| formula | system | functional | remark | electronic energy change on forming the second intermediate (an adduct) from the isolated reactants [kJ mol⁻¹] |
|---|---|---|---|---|
| acid-hydrolytic rupture of the Si–N linkage of Si(NH2)2F-NHSiH3 (a molecular model of silicon nitride) by H3O⁺ in aqueous media | associative pathway, 4 additional explicit waters, etchant concentration 1 mol/L | ωB97M-V/SMD//B3LYP-D4 | this method missed its lab check; a structure keeps a stray imaginary mode | -96.8 |